Simulation summary

Compound	Space group	Functional	Formation energy per atom [eV per atom]
Mg3MoO6	R3	r2SCAN+U	-2.6
Co8N	Fm-3m	r²SCAN	0.1